With r2SCAN ΔSCF on r2SCAN+rVV10 geometries, we obtain for a surface Ir atom (bonded to 9 Ir, and to Si of the adsorbate; 0.1 Å above the adsorbate-free surface's top heavy atom) beside intact adsorbed SiBr4 on bare Ir(111) slab (surface concentration Γ = 0.98 nm⁻²) (remark: its lab check passed, but had no case like this; at best metastable, as a reacted form is lower) an EB(Ir 4f7/2) (EF = 0, calibrated to one experimental line) of 60.50 eV, an Ir 4f7/2 core-level shift with respect to the substrate line of -0.31 eV, an Ir 4f7/2 BE shift from the substrate line (initial-state part only) of -0.52 eV and a core-hole screening contribution to the Ir 4f7/2 BE shift relative to the substrate signal of 0.21 eV.